Relaxed structures from a DFT study of the ligand transfer F* + HBr → Br* + HF, which hands Br to a top Al atom (originally bonded to 4 F and 2 O) on amorphous AlOF

They can include metastable forms and reference structures, such as a clean host or a free molecule. Learned potentials proposed many of the starting structures, and made any amorphous part.

A slab (Al36BrF36HO36), relaxed in r2SCAN+rVV10 with the first 50 atoms held:
110
Lattice="11.8 0 0 0 11.8 0 0 0 25" pbc="T T F"
F 10.697 7.894 6
F 9.956 0.698 6.312
F 0.081 10.541 6.388
F 7.578 2.884 6.626
F 10.168 3.12 6.922
Al 11.182 9.065 7.038
F 0.736 4.896 7.112
F 4.406 11.67 7.09
F 0.494 1.266 7.216
F 5.581 4.692 7.21
Al 8.903 1.732 7.39
Al 10.992 11.716 7.613
F 3.149 5.864 7.743
O 7.801 0.434 7.751
O 10.007 10.14 7.834
Al 11.315 3.894 7.93
F 7.989 8.231 7.868
F 2.638 10.022 7.952
Al 6.657 3.512 8.078
O 0.449 8.503 8.326
O 5.63 2.116 8.474
Al 1.987 4.706 8.517
Al 3.735 11.307 8.586
O 10.121 1.186 8.706
Al 4.669 5.369 8.722
Al 6.506 0.613 8.793
F 8.25 3.054 8.789
O 0.904 3.211 8.783
F 10.396 4.955 8.819
Al 1.187 1.349 8.881
O 0.516 11.398 8.9
O 2.969 1.115 9.017
O 3.532 3.892 8.958
O 5.281 7.063 9.12
Al 8.951 9.459 9.069
Al 6.886 7.761 9.151
Al 1.305 9.852 9.228
F 1.041 6.029 9.378
O 5.343 11.234 9.398
Al 4.187 2.355 9.492
O 6.14 4.533 9.494
Al 11.675 7.544 9.806
O 9.956 8.141 9.762
O 7.263 9.385 9.835
O 7.86 6.577 10.014
F 2.766 10.49 10.148
Al 9.255 0.782 10.188
F 3.42 5.972 10.242
F 9.342 10.8 10.253
O 7.462 0.971 10.381
F 0.77 1.454 10.588
O 0.726 8.903 10.715
Al 5.921 10.283 10.81
Al 6.995 5.259 10.9
Al 4.434 7.225 10.887
O 4.873 8.909 10.985
O 4.976 2.051 11.061
Al 9.279 7.047 11.054
O 10.998 6.374 11.152
Al 6.719 2.135 11.52
F 2.419 3.463 11.502
O 10.023 1.193 11.66
O 7.487 3.702 11.731
O 5.575 6.069 11.682
F 11.793 3.486 11.751
O 4.714 11.146 11.992
F 2.709 1.12 12.05
Al 1.166 2.137 12.128
Al 11.629 5.167 12.244
O 3.21 7.781 12.21
O 8.24 5.956 12.299
Al 3.734 9.596 12.266
O 9.193 8.2 12.426
Al 0.609 9.385 12.398
F 6.912 9.87 12.392
Al 4.508 1.054 12.56
O 2.109 10.232 12.843
O 1.416 5.419 12.941
Al 10.567 0.309 13.028
O 10.963 10.266 12.96
O 0.524 0.793 13.127
O 6.332 1.276 13.051
Al 2.83 4.158 13.11
F 10.264 4.709 13.214
F 0.69 7.88 13.244
F 4.099 2.911 13.329
Al 8.32 4.434 13.281
Al 9.265 9.734 13.314
Al 5.431 5.99 13.425
Al 2.367 6.867 13.472
O 8.86 11.47 13.548
F 1.646 2.972 13.722
O 3.764 5.543 13.679
Al 8.177 7.261 13.656
Al 1.912 11.689 13.847
F 6.524 4.735 13.943
O 6.353 7.42 13.883
F 4.662 9.335 13.851
Al 6.427 9.221 14.029
F 3.583 0.481 14.101
F 8.546 2.969 14.072
Al 7.411 0.48 14.177
O 8.17 8.929 14.486
F 8.642 5.924 14.681
F 6.423 10.875 14.707
F 2.485 7.476 15.013
F 1.455 11.31 15.385
Br 10.694 1.198 15.622
F 7.664 1.119 15.705
H 9.251 1.363 15.835

A slab (Al36BrF36HO36), relaxed in r2SCAN+rVV10 with the first 50 atoms held:
110
Lattice="11.8 0 0 0 11.8 0 0 0 25" pbc="T T F"
F 10.697 7.894 6
F 9.956 0.698 6.312
F 0.081 10.541 6.388
F 7.578 2.884 6.626
F 10.168 3.12 6.922
Al 11.182 9.065 7.038
F 0.736 4.896 7.112
F 4.406 11.67 7.09
F 0.494 1.266 7.216
F 5.581 4.692 7.21
Al 8.903 1.732 7.39
Al 10.992 11.716 7.613
F 3.149 5.864 7.743
O 7.801 0.434 7.751
O 10.007 10.14 7.834
Al 11.315 3.894 7.93
F 7.989 8.231 7.868
F 2.638 10.022 7.952
Al 6.657 3.512 8.078
O 0.449 8.503 8.326
O 5.63 2.116 8.474
Al 1.987 4.706 8.517
Al 3.735 11.307 8.586
O 10.121 1.186 8.706
Al 4.669 5.369 8.722
Al 6.506 0.613 8.793
F 8.25 3.054 8.789
O 0.904 3.211 8.783
F 10.396 4.955 8.819
Al 1.187 1.349 8.881
O 0.516 11.398 8.9
O 2.969 1.115 9.017
O 3.532 3.892 8.958
O 5.281 7.063 9.12
Al 8.951 9.459 9.069
Al 6.886 7.761 9.151
Al 1.305 9.852 9.228
F 1.041 6.029 9.378
O 5.343 11.234 9.398
Al 4.187 2.355 9.492
O 6.14 4.533 9.494
Al 11.675 7.544 9.806
O 9.956 8.141 9.762
O 7.263 9.385 9.835
O 7.86 6.577 10.014
F 2.766 10.49 10.148
Al 9.255 0.782 10.188
F 3.42 5.972 10.242
F 9.342 10.8 10.253
O 7.462 0.971 10.381
F 0.795 1.445 10.611
O 0.749 8.886 10.708
Al 5.93 10.291 10.818
Al 7 5.257 10.901
Al 4.442 7.224 10.897
O 4.895 8.908 11.011
O 4.966 2.035 11.071
Al 9.281 7.047 11.06
O 11.006 6.38 11.156
Al 6.715 2.133 11.522
F 2.428 3.434 11.524
O 10.034 1.213 11.628
O 7.494 3.696 11.72
O 5.585 6.068 11.691
F 11.799 3.494 11.753
O 4.723 11.152 12.004
F 2.666 1.086 12.146
Al 1.151 2.148 12.161
O 3.22 7.788 12.225
Al 11.646 5.179 12.25
O 8.263 5.948 12.296
Al 3.754 9.602 12.292
O 9.201 8.204 12.435
Al 0.651 9.355 12.39
F 6.964 9.911 12.397
Al 4.528 1.05 12.606
O 2.116 10.247 12.843
Al 10.6 0.243 12.898
O 1.439 5.412 12.941
O 10.981 10.24 12.88
O 6.375 1.27 13.056
Al 2.853 4.142 13.129
O 0.457 0.835 13.205
F 10.288 4.714 13.224
F 4.112 2.877 13.33
Al 8.342 4.416 13.274
F 0.703 7.867 13.256
Al 9.295 9.733 13.344
Al 5.459 5.988 13.44
Al 2.395 6.852 13.483
F 1.653 2.976 13.746
O 3.79 5.533 13.676
Al 8.196 7.256 13.663
O 8.996 11.519 13.663
F 6.566 4.728 13.926
O 6.377 7.434 13.878
F 4.699 9.358 13.869
Al 1.904 11.706 13.861
F 8.606 2.915 14.011
Al 6.465 9.246 14.038
F 3.592 0.454 14.149
Al 7.496 0.562 14.229
O 8.202 8.93 14.502
F 8.661 5.916 14.681
F 6.515 10.903 14.693
F 2.512 7.471 15.018
F 1.368 11.253 15.352
F 7.555 1.226 15.747
H 6.276 2.479 16.298
Br 5.155 3.299 16.666

A slab (Al36BrF35O36), relaxed in r2SCAN+rVV10 with the first 50 atoms held:
108
Lattice="11.8 0 0 0 11.8 0 0 0 25" pbc="T T F"
F 10.697 7.894 6
F 9.956 0.698 6.312
F 0.081 10.541 6.388
F 7.578 2.884 6.626
F 10.168 3.12 6.922
Al 11.182 9.065 7.038
F 0.736 4.896 7.112
F 4.406 11.67 7.09
F 0.494 1.266 7.216
F 5.581 4.692 7.21
Al 8.903 1.732 7.39
Al 10.992 11.716 7.613
F 3.149 5.864 7.743
O 7.801 0.434 7.751
O 10.007 10.14 7.834
Al 11.315 3.894 7.93
F 7.989 8.231 7.868
F 2.638 10.022 7.952
Al 6.657 3.512 8.078
O 0.449 8.503 8.326
O 5.63 2.116 8.474
Al 1.987 4.706 8.517
Al 3.735 11.307 8.586
O 10.121 1.186 8.706
Al 4.669 5.369 8.722
Al 6.506 0.613 8.793
F 8.25 3.054 8.789
O 0.904 3.211 8.783
F 10.396 4.955 8.819
Al 1.187 1.349 8.881
O 0.516 11.398 8.9
O 2.969 1.115 9.017
O 3.532 3.892 8.958
O 5.281 7.063 9.12
Al 8.951 9.459 9.069
Al 6.886 7.761 9.151
Al 1.305 9.852 9.228
F 1.041 6.029 9.378
O 5.343 11.234 9.398
Al 4.187 2.355 9.492
O 6.14 4.533 9.494
Al 11.675 7.544 9.806
O 9.956 8.141 9.762
O 7.263 9.385 9.835
O 7.86 6.577 10.014
F 2.766 10.49 10.148
Al 9.255 0.782 10.188
F 3.42 5.972 10.242
F 9.342 10.8 10.253
O 7.462 0.971 10.381
F 0.822 1.426 10.611
O 0.749 8.886 10.707
Al 5.929 10.296 10.818
Al 6.985 5.27 10.891
Al 4.434 7.234 10.894
O 4.888 8.917 11.004
O 4.959 2.046 11.072
Al 9.276 7.063 11.075
O 10.997 6.385 11.167
Al 6.703 2.132 11.508
F 2.478 3.444 11.519
O 10.065 1.243 11.599
F 0.069 3.502 11.667
O 7.49 3.704 11.677
O 5.59 6.088 11.688
O 4.715 11.162 11.997
F 2.685 1.099 12.146
Al 1.18 2.152 12.148
Al 11.647 5.156 12.22
O 3.214 7.798 12.22
Al 3.746 9.615 12.284
O 8.274 5.955 12.382
O 9.174 8.249 12.415
Al 0.642 9.369 12.385
F 6.957 9.947 12.368
Al 4.537 1.052 12.614
O 2.108 10.258 12.838
Al 10.61 0.276 12.881
O 1.432 5.419 12.932
O 10.978 10.267 12.859
O 6.361 1.302 13.05
Al 2.865 4.161 13.12
F 10.246 4.531 13.072
O 0.47 0.855 13.201
Al 8.34 4.315 13.207
F 0.703 7.882 13.254
Al 9.277 9.795 13.312
F 4.114 2.895 13.368
Al 5.476 6.022 13.437
Al 2.383 6.866 13.477
O 9.004 11.577 13.625
F 1.652 2.999 13.728
O 3.8 5.553 13.669
Al 8.205 7.329 13.688
F 8.528 2.743 13.883
F 6.557 4.723 13.915
O 6.379 7.48 13.877
F 4.687 9.385 13.864
Al 1.9 11.71 13.864
Al 6.456 9.32 14.029
F 3.586 0.459 14.153
Al 7.538 0.676 14.237
O 8.185 9.023 14.477
F 6.505 10.983 14.644
F 2.501 7.465 15.02
Br 8.995 5.887 15.371
F 1.363 11.261 15.356
F 7.632 1.21 15.789

A slab (Al36BrF36HO36), relaxed in r2SCAN+rVV10 with the first 50 atoms held:
110
Lattice="11.8 0 0 0 11.8 0 0 0 25" pbc="T T F"
F 10.697 7.894 6
F 9.956 0.698 6.312
F 0.081 10.541 6.388
F 7.578 2.884 6.626
F 10.168 3.12 6.922
Al 11.182 9.065 7.038
F 0.736 4.896 7.112
F 4.406 11.67 7.09
F 0.494 1.266 7.216
F 5.581 4.692 7.21
Al 8.903 1.732 7.39
Al 10.992 11.716 7.613
F 3.149 5.864 7.743
O 7.801 0.434 7.751
O 10.007 10.14 7.834
Al 11.315 3.894 7.93
F 7.989 8.231 7.868
F 2.638 10.022 7.952
Al 6.657 3.512 8.078
O 0.449 8.503 8.326
O 5.63 2.116 8.474
Al 1.987 4.706 8.517
Al 3.735 11.307 8.586
O 10.121 1.186 8.706
Al 4.669 5.369 8.722
Al 6.506 0.613 8.793
F 8.25 3.054 8.789
O 0.904 3.211 8.783
F 10.396 4.955 8.819
Al 1.187 1.349 8.881
O 0.516 11.398 8.9
O 2.969 1.115 9.017
O 3.532 3.892 8.958
O 5.281 7.063 9.12
Al 8.951 9.459 9.069
Al 6.886 7.761 9.151
Al 1.305 9.852 9.228
F 1.041 6.029 9.378
O 5.343 11.234 9.398
Al 4.187 2.355 9.492
O 6.14 4.533 9.494
Al 11.675 7.544 9.806
O 9.956 8.141 9.762
O 7.263 9.385 9.835
O 7.86 6.577 10.014
F 2.766 10.49 10.148
Al 9.255 0.782 10.188
F 3.42 5.972 10.242
F 9.342 10.8 10.253
O 7.462 0.971 10.381
F 0.786 1.437 10.584
O 0.728 8.9 10.715
Al 5.911 10.284 10.807
Al 6.978 5.272 10.888
Al 4.425 7.233 10.891
O 4.85 8.92 10.972
O 4.974 2.057 11.058
Al 9.282 7.046 11.057
O 10.996 6.373 11.156
Al 6.705 2.133 11.504
F 2.475 3.484 11.496
O 10.054 1.243 11.626
F 0.072 3.493 11.671
O 7.484 3.704 11.675
O 5.585 6.091 11.687
F 2.732 1.14 12.006
O 4.707 11.158 11.998
Al 1.201 2.13 12.115
Al 11.642 5.142 12.211
O 3.212 7.788 12.221
Al 3.726 9.61 12.27
O 8.259 5.955 12.377
O 9.18 8.219 12.396
Al 0.61 9.389 12.398
F 6.874 9.87 12.371
Al 4.487 1.063 12.564
O 1.416 5.42 12.939
O 2.103 10.237 12.851
Al 10.57 0.355 13.007
O 10.978 10.29 12.954
O 0.537 0.811 13.124
O 6.315 1.304 13.057
Al 2.847 4.165 13.107
F 10.233 4.534 13.06
Al 8.333 4.331 13.19
F 0.694 7.884 13.246
Al 9.275 9.76 13.248
F 4.108 2.903 13.346
Al 5.457 6.006 13.434
O 8.825 11.467 13.356
Al 2.364 6.87 13.476
F 1.656 2.984 13.703
O 3.783 5.55 13.673
Al 8.203 7.317 13.681
F 8.48 2.82 13.942
F 6.548 4.724 13.919
O 6.37 7.446 13.898
F 4.665 9.36 13.862
Al 1.851 11.665 13.89
Al 6.429 9.262 14.023
F 3.512 0.486 14.107
Al 7.459 0.487 14.094
O 8.17 9.017 14.447
F 6.433 10.945 14.695
F 10.409 1.093 14.77
F 2.485 7.462 15.023
H 9.498 1.105 15.208
Br 9.021 5.919 15.378
F 1.329 11.227 15.389
F 8.168 0.956 15.579

A slab (Al36BrF36HO36), relaxed in r2SCAN+rVV10 with the first 50 atoms held:
110
Lattice="11.8 0 0 0 11.8 0 0 0 25" pbc="T T F"
F 10.697 7.894 6
F 9.956 0.698 6.312
F 0.081 10.541 6.388
F 7.578 2.884 6.626
F 10.168 3.12 6.922
Al 11.182 9.065 7.038
F 0.736 4.896 7.112
F 4.406 11.67 7.09
F 0.494 1.266 7.216
F 5.581 4.692 7.21
Al 8.903 1.732 7.39
Al 10.992 11.716 7.613
F 3.149 5.864 7.743
O 7.801 0.434 7.751
O 10.007 10.14 7.834
Al 11.315 3.894 7.93
F 7.989 8.231 7.868
F 2.638 10.022 7.952
Al 6.657 3.512 8.078
O 0.449 8.503 8.326
O 5.63 2.116 8.474
Al 1.987 4.706 8.517
Al 3.735 11.307 8.586
O 10.121 1.186 8.706
Al 4.669 5.369 8.722
Al 6.506 0.613 8.793
F 8.25 3.054 8.789
O 0.904 3.211 8.783
F 10.396 4.955 8.819
Al 1.187 1.349 8.881
O 0.516 11.398 8.9
O 2.969 1.115 9.017
O 3.532 3.892 8.958
O 5.281 7.063 9.12
Al 8.951 9.459 9.069
Al 6.886 7.761 9.151
Al 1.305 9.852 9.228
F 1.041 6.029 9.378
O 5.343 11.234 9.398
Al 4.187 2.355 9.492
O 6.14 4.533 9.494
Al 11.675 7.544 9.806
O 9.956 8.141 9.762
O 7.263 9.385 9.835
O 7.86 6.577 10.014
F 2.766 10.49 10.148
Al 9.255 0.782 10.188
F 3.42 5.972 10.242
F 9.342 10.8 10.253
O 7.462 0.971 10.381
F 0.795 1.45 10.594
O 0.726 8.906 10.716
Al 5.922 10.28 10.81
Al 6.998 5.257 10.901
Al 4.438 7.223 10.887
O 4.869 8.908 10.978
O 4.965 2.043 11.07
O 10.999 6.383 11.15
Al 9.277 7.049 11.055
Al 6.722 2.133 11.523
F 2.411 3.425 11.513
O 10.028 1.203 11.65
F 11.774 3.51 11.728
O 7.485 3.7 11.73
O 5.578 6.067 11.684
O 4.712 11.143 11.99
Al 1.114 2.163 12.134
F 2.673 1.08 12.157
Al 11.631 5.188 12.247
O 3.212 7.779 12.211
O 8.248 5.95 12.299
Al 3.738 9.59 12.267
O 9.192 8.2 12.427
Al 0.607 9.387 12.4
F 6.907 9.853 12.386
Al 4.547 1.043 12.586
O 2.109 10.238 12.844
O 1.427 5.417 12.928
Al 10.542 0.306 13.021
O 10.96 10.265 12.964
O 0.485 0.812 13.124
O 6.348 1.274 13.05
Al 2.83 4.15 13.115
F 10.286 4.737 13.235
F 0.695 7.881 13.244
F 4.089 2.899 13.343
Al 8.326 4.428 13.287
Al 9.258 9.736 13.317
Al 5.438 5.982 13.428
Al 2.377 6.862 13.471
O 8.849 11.472 13.532
F 1.622 2.983 13.728
O 3.769 5.535 13.679
Al 8.18 7.258 13.659
Al 1.964 11.765 13.739
F 4.662 9.326 13.848
F 6.53 4.723 13.943
O 6.356 7.416 13.885
F 8.604 2.952 14.04
Al 6.43 9.222 14.032
F 3.653 0.455 14.126
Al 7.423 0.504 14.221
O 8.174 8.923 14.49
F 8.636 5.916 14.683
F 6.426 10.868 14.695
F 2.483 7.469 15.014
F 1.491 11.45 15.329
H 0.154 0.426 15.736
Br 10.626 1.054 15.722
F 7.589 1.153 15.722
